Calculated properties

magnesium cadmium zinc sulfide (MgCdZnS₃) (P3m1) by rVV10 -> calculated lowest direct band-gap energy E_dir 1.555 eV